Si3C2Ge in Imm2, (100) surface plane, t_film = 6.2 Å
functional: GGA-PBE
remark: doubtful: it includes the strain energy of another functional's geometry
surface energy σ: 1.41 J/m^2

tetragonal Fe2BaAs2 in I4/mmm, (101) surface plane, t_film = 11.2 Å
functional: GGA-PBEsol
remark: doubtful: a missing or small moment may come from starting with too little spin, or none
surface energy σ: 1.41 J/m^2